DFT results

PET-OMat-S (machine-learned potential) run on Cs2NiF5 [P4/mmm], -2.4% uniaxial strain along [001] finished: average volume per atom = 22 Å^3/atom
r2SCAN+SOC run on TiRu5 [Cmmm] finished: average volume per atom = 14 Å^3/atom
r²SCAN run on LaTiN2 [R-3m] finished: average volume per atom = 13 Å^3/atom
r²SCAN run on V2CGa [P63/mmc, no. 194] finished: average volume per atom = 12 Å^3/atom
GGA-PBEsol run on PdNi2InSb [P3m1, no. 156], P = 5 GPa finished: average volume per atom = 16 Å^3/atom
PET-MAD-S 1.6 (machine-learned potential) run on TiV3 [P4/nmm, no. 129] finished: average volume per atom = 14 Å^3/atom
PET-OMAD-S (machine-learned potential) run on HgSbP [P3m1, no. 156] finished: average volume per atom = 23 Å^3/atom
LDA run on ordered In0.25Ga0.25Al0.5N [R3m, no. 160], (0001)-plane biaxial strain: -1.2% finished: average volume per atom = 11 Å^3/atom